Calculated properties

We ran r²SCAN+rVV10 on H2O adsorbed on a full inhibitor layer of benzaldehyde (bound by benzaldehyde → C7H5O* + ½ H2; 2.5 per nm²) on clean (0001) surface of ruthenium (simulation cell cross-section 1.57 nm²) (remark: includes a rearrangement of the surface) and found that its shortest adsorbate–surface O–Ru distance (O of the adsorbate, Ru of the surface) is 2.19 Å, its shortest adsorbate–surface H–O distance (H of the adsorbate, O of the surface) is 1.56 Å, its maximum O-H bond strain in the molecule on adsorption is 4 % and its Bader charge of the adsorbate is 0.05 e. We ran ωB97M-V//ωB97X-D3(BJ) on the gas-phase dissociation MoH2⁻ → MoH⁻ + H (remark: not checked against measurements; a ground state's spin is unsure) and found that its dissociation energy D_0 is 2.93 eV. When gaseous BCl2(OSiH3) (name: dichloro(siloxy)borane) is calculated with ωB97M-V//ωB97X-D3(BJ) (remark: the ion is at best metastable), the B 2p contribution to the orbital occupied by the extra electron at the optimized anion geometry is 33 %, the Cl 3p contribution to the orbital occupied by the extra electron at the optimized anion geometry is 17 %, the B 2s contribution to the orbital occupied by the extra electron at the optimized anion geometry is 16 %, the O 2p contribution to the orbital occupied by the extra electron at the optimized anion geometry is 10 %, the Si 3p contribution to the orbital occupied by the extra electron at the optimized anion geometry is 7 % and the fraction of the relaxed anion's excess-electron orbital outside the occupied free-atom shells is 15 %. When an O atom (bonded to 1 Ga and 3 Zn; 3.40 Å from the defect) at interstitial H (charge -1; as a hydroxyl; nearest metals Zn at 2.3 Å, Zn at 2.4 Å, Ga at 2.6 Å, Ga at 2.6 Å and Ga at 2.9 Å) in amorphous Ga-Zn oxide (Ga:Zn = 1:2) is calculated with HSE06 on r²SCAN geometries (remark: such values missed their lab check; a learned potential made the glass; metals trap two of the electrons, and in HSE06 such forms are almost never as stable as charge +1), the ¹⁷O quadrupole coupling constant (C_Q) is 2.10 MHz. We ran optB88-vdW//rev-vdW-DF2 on the splitting of adsorbed CNH into adsorbed CN and one hydrogen adatom on the silicon-terminated (10-11) plane of hexagonal MoSi2 (remark: not checked against measurements; the surface itself rearranges) and found that its reaction energy E_rxn, non-interacting separate adsorbates is -0.11 eV. We ran DFT-PBEsol on a 2-atom Pt cluster on bare TiN(111), ending in Ti (lowest flat-lying form) (remark: includes a change of the slab's own moment; the slab's magnetism may be an artefact) and found that its closest Pt···Pt contact within the cluster is 2.91 Å, its shortest adsorbate–Ti(surface) distance is 2.47 Å, its net atomic charge summed over the cluster, Bader method is -2.08 e, its Hirshfeld net spin population N↑ − N↓ of the cluster is 0.0 μB and its energy to detach the cluster from the support with its shape held frozen (positive if bound) is 12.38 eV. When the reaction Ir(CH2CHCHCH2)Cp(g) + 15/2 chd(g) → Ir(s) + 17/2 C6H6(g) + 4 H2(g) + 3 CH4(g) (chd: 1,3-cyclohexadiene) is calculated with r²SCAN+rVV10//rev-vdW-DF2 (remark: this method missed its lab check, putting depositions too far uphill), the ZPE-uncorrected reaction energy (electronic energies only) is -6.35 eV, the Gibbs free energy change at 200 °C for gaseous reactants and products each at 1 bar is -11.21 eV, the Gibbs free energy change at 300 °C for gaseous reactants and products each at 1 bar is -12.02 eV and the Gibbs free energy change at 400 °C for gaseous reactants and products each at 1 bar is -12.85 eV. We ran DFT-r2SCAN on tetragonal (P42/nmc) ZrO2 with La on 3.12% of the cation sites and Nb on 3.12% of the cation sites (stress-free, one quasi-random Zr30LaNbO64 cell) (remark: the same calculation in r2SCAN+rVV10 missed its lab check) and found that its energy relative to the polar o-phase (Pca2_1) is 21.9 meV per formula unit. We ran B3LYP-D4/C-PCM with no outer waters on [Si(C6H5O3)(OH)4]⁻ in aqueous solution (trigonal bipyramidal, singlet, ligand bound by 1 phenolic O; ligand, in any protonation state: maltolate) and found that its highest harmonic frequency is 3829 1/cm. We ran DFT-HSE06 on the nitrogen–carbon complex (NO–CAl) in alpha-alumina in R-3c (charge +1, spin 1/2, about C1 symmetry, nucleus: Al with 5 O at 1.84 to 1.97 Å and 1 N at 2.05 Å, 2.05 Å from the atom with the most spin) (remark: this charge is never the stable one) and found that its ²⁷Al C_Q is 4.21 MHz, its η is 0.68, its spin density integrated over the atom's Voronoi cell is 0.001 electrons, its s-projected spin magnetization within the atom's PAW sphere is -0.001 electrons, its p-projected spin magnetization within the atom's PAW sphere is -0.001 electrons and its N_d↑ − N_d↓ in the atom's PAW sphere is 0.001 electrons. We ran DFT-r2SCAN on a free-standing wire, 1.35 nm across and running along [110], of tetragonal CuAl2 (copper dialuminide) in I4/mcm (84 atoms per unit cell, composition Al56Cu28) and found that its electronic density of states at the Fermi energy, N(E_F) is 0.387 states/(eV atom). We ran non-spin-polarized r²SCAN+rVV10//rev-vdW-DF2 in VASP on the elementary step CH3C(CH3)N* → CH3C(CH2)N* + H* on the Al3Ta(110) surface (remark: the same calculation in rev-vdW-DF2 missed its lab check; these minima needn't be the lowest) and found that its forward reaction barrier relative to the local minimum directly before the TS is 1.165 eV and its reverse reaction barrier, E_b,rev, from the minimum reached by downhill relaxation from the TS to the product side is 0.408 eV. When a free-standing (111) slab of polar orthorhombic (Pca21) ZrO2 with 5 cation layers (polar axis along c, 1 O per surface replaced by 2 F each, per 46 Å² cell) is calculated with r²SCAN+rVV10 (remark: not checked against measurements; it may have no barrier to the lower form; only metastable), the mean bond length of F bound to 1 cation (at the polarization's negative face) is 1.90 Å, the mean Bader charge of F bound to 1 cation (at the polarization's negative face) is -0.68 e, the average bond length of 2-fold coordinated F at the negative polar surface is 2.20 Å, the mean Bader charge q_B of fluorine with 2 cation neighbours at the negatively polarised face is -0.78 e, the average bond length of 2-fold coordinated O at the negative polar surface is 2.00 Å and the mean Bader charge q_B of oxygen with 2 cation neighbours at the negatively polarised face is -1.26 e. We ran HSE06 on r²SCAN geometries on the (111) coherent twin boundary in cubic AlAs (aluminum arsenide) in F-43m (rotation twin, in-plane biaxial strain of −2%) (remark: not checked against measurements) and found that its fault energy per unit area is 5.8 mJ/m². When the reaction [C2H3O2]* + Ti(NMe2)4 → NMe2* + [C2H3O2]Ti(NMe2)3 (Ti(NMe2)4 = tetrakis(dimethylamido)titanium) at a full inhibitor layer of acetic acid (bound by AcOH + OH* → C2H3O2* + H2O; 3.4 per nm²) on amorphous SiO2 with 4.1 OH per 100 Å² of surface (simulation cell cross-section 1.45 nm²) is calculated with rev-vdW-DF2//r²SCAN+rVV10 (remark: not checked against measurements; one patch of a glass that a learned potential made; the slab has a lower form), the E(adsorbed products) − E(separated reactants) is -0.01 eV. We ran HSE06 ΔSCF on r²SCAN geometries on Ge on Si's site next to O on N's site in beta-Si3N4 in P63/m (charge +1, on the N site with 3 Si at 1.73 Å, atom: N with 2 Si at 1.73 to 1.74 Å and 1 Ge at 1.79 Å, 1.8 Å from the defect) (remark: such values missed their lab check) and found that its nitrogen 1s core-electron binding energy minus its value at the same site in the defect-free lattice is 0.79 eV and its N 1s XPS chemical shift vs. the mean of all nitrogen sites in the defect-free crystal is 0.89 eV. When an MFM capacitor at 0 V (ferroelectric: tetragonal P4mm PbTiO3 (001), both electrodes: Pt (001)) (17 cation planes thick, ending in PbO, fcc Pt strained to fit the film, abrupt single-domain model, with La in place of all the outermost cations at its top interface, polarized toward the top interface) is calculated with TASK on r²SCAN+rVV10 geometries (remark: not checked against measurements; carriers spilled into the film in r2SCAN+rVV10, so barriers and fields reflect a pinned band edge, not the interface), the ΔΦ_Bn (top interface, vs. stoichiometric interface) is -1.54 eV. We ran ωB97X-D3(BJ) on gaseous GeCl3(O2CH)⁻ (doublet, anion of: trichloro(formato)germane) and found that its charge on the Ge atom from Hirshfeld population analysis (HPA) is 0.30 e, its least positive Hirshfeld charge at a single Cl center is -0.33 e, its most positive chlorine Hirshfeld atomic charge is -0.26 e, its Hirshfeld charge on the formato ligand is -0.38 e, its Hirshfeld atomic spin population of germanium is 0.43 and its lowest Hirshfeld spin population on a single Cl atom is 0.07. When Gd,Sc-codoped polar orthorhombic (Pca2_1) Hf0.5Zr0.5O2 with Gd on 6.25% and Sc on 6.25% of the cation sites and compensating vacancies on 3.12% of the O sites (fully relaxed Hf14Zr14Gd2Sc2O62 supercell, one special quasi-random structure) is calculated with r²SCAN+rVV10 (remark: not checked against measurements; the polar phase is strongly distorted), the one third of the trace of the optical dielectric tensor is 4.79. When the aqueous half-reaction [MoO2(OH)2(H2O)] + e⁻ ⇌ [MoO(OH)4]⁻ is calculated with r²SCAN-D4/SMD//B3LYP-D4 with 12 explicit outer waters (remark: the method's mean absolute error on like measurements is 0.30 V), the standard half-cell reduction potential versus SHE is -0.26 V. We ran r²SCAN+rVV10 on HBr/anatase-TiO2(101) (coverage 3.4 nm⁻², clean starting surface) (1.16 nm^2 surface supercell) (remark: from a provisional projection) and found that its avg. ICOHP (O–Ti back bonds, intact), before modification, surface O binding 1 added H is -5.92 eV and its final-state average ICOHP of the unbroken back bonds to Ti of surface O atoms having 1 added H neighbors is -3.81 eV. When the reaction O-H* + Hf(NMe2)4 → O-Hf(NMe2)3* + HNMe2 (Hf(NMe2)4 = tetrakis(dimethylamido)hafnium) at a full inhibitor layer of butanethiol (bound by BuSH + OH* → C4H9S* + H2O; 3.3 per nm²) on amorphous HfO2 with 6.7 OH per 100 Å² of surface (simulation cell cross-section 1.19 nm²) is calculated with r²SCAN+rVV10 (remark: not checked against measurements; one patch of a glass that a learned potential made), the E(adsorbed products) − E(separated reactants) is -0.82 eV and the E(separated products) − E(separated reactants) is -1.07 eV. When B4 GaN with 8.33% As occupancy of the anion site (Ga48N44As4 periodic cell, no epitaxial constraint, relaxed lattice) is calculated with r²SCAN+rVV10 (remark: not checked against measurements), the lattice constant a is 3.242 Å and the c-axis lattice parameter is 5.281 Å. We ran HSE06 on r²SCAN geometries on an O atom (neighbours Ga at 1.94 Å (which has 5 O), In at 2.20 Å (5 O), In at 2.23 Å (6 O); H at 1.81 Å; 1.81 Å from the defect) with the most spin in its sphere at an O vacancy holding two H (charge +1; as two H on metals; the missing O was bonded to 1 In and 2 Ga; nearest metals Ga at 1.8 Å, In at 2.4 Å, In at 3.1 Å, Ga at 3.3 Å and Ga at 3.4 Å) in a-InGaO (In:Ga = 1:2) (remark: a learned potential made the glass; this form is never the stable one in HSE06) and found that its contact hyperfine parameter for O-17 is -99.0 MHz, its principal value of A(¹⁷O) with the smallest magnitude is -29.0 MHz, its intermediate-magnitude principal value of the ¹⁷O hyperfine tensor is -31.0 MHz and its ¹⁷O hyperfine principal value (largest in magnitude) is -237 MHz. When HCl/GaN(10-10) (3.0 molecules nm⁻² adsorbed on the clean surface) (0.99 nm^2 surface supercell) is calculated with r²SCAN+rVV10 (remark: from a provisional projection), the avg. ICOHP (Ga–N back bonds, intact), before modification, surface Ga binding 1 added Cl is -6.69 eV and the final-state average ICOHP of the unbroken back bonds to N of surface Ga atoms having 1 added Cl neighbors is -5.49 eV. We ran ωB97X-D3(BJ) on gaseous Al(CH2tBu)Cl2⁺ (doublet, cation of: dichloro(neopentyl)aluminium) and found that its Al–C interatomic distance (central atom to ligand) is 2.142 Å, its Al–Cl interatomic distance (central atom to ligand) is 2.045 Å, its θ_min(C–Al–Cl) is 109 °, its maximum C-Al-Cl angle is 112 ° and its chlorine–aluminum–chlorine angle is 132 °. When a Zn atom (bonded to 4 O at 1.93 to 2.02 Å) (the higher in coupling of 2 such) in amorphous InGaZnO4 of low density (5.24 g/cm³) (defect-free, quenched sample 8) is calculated with r²SCAN with semicore states (remark: such values missed their lab check; a learned potential made the glass), the ⁶⁷Zn quadrupole coupling C_Q (eQV_zz/h) is -18.2 MHz. We ran RPBE//rev-vdW-DF2 on Rh(c-CH2CHCHCHCHCH)* → Rh* + c-CH2CHCHCHCHCH* on Rh(111) (remark: this method puts whole depositions too far uphill) and found that its reaction energy E_rxn, non-interacting separate adsorbates is 0.10 eV. We ran HSE06 on r²SCAN+rVV10 geometries on a free-standing (100) slab of polar orthorhombic (Pca21) Hf0.5Zr0.5O2 with 7 cation layers (adsorbate-free, polar along c, Hf and Zr ordered in alternate layers) (remark: not checked against measurements; the k-mesh can miss a band edge) and found that its ionisation energy E_I on the P+ side is 8.06 eV, its ionization potential of the negatively polarized surface is 8.31 eV, its EA of the positively polarized surface is 3.12 eV, its electron affinity χ of the negatively poled surface is 3.37 eV and its theoretical bandgap (counting any surface states) is 4.94 eV. We ran r²SCAN with spin–orbit coupling on BaSn in Cmcm (r2SCAN structure, axes c < a < b) and found that its areal ballistic conductance for transport normal to the (111) plane is 0.108 ×10¹⁵ S/m². When amorphous indium gallium zinc oxide (In:Ga:Zn = 10:1:1 in atomic ratio) with interstitial hydrogen (realization no. 7 of the 177-atom cell, electron chemical potential at the CBM, atomic reference ½H2) is calculated with DFT-r2SCAN (remark: a learned potential made the glass; the activation energy is too high, to judge by measurements), the E_form,min + E_mig (long-range), charge +1 is -0.28 eV. When *AlH3Br → *AlH2Br + *H over Mo(110) is calculated with optB88-vdW//rev-vdW-DF2 (remark: the same calculation in rev-vdW-DF2 missed its lab check; a bond is so stretched that an adsorbate may be little more than its pieces), the E_a from the adsorbed reactant is 0.06 eV.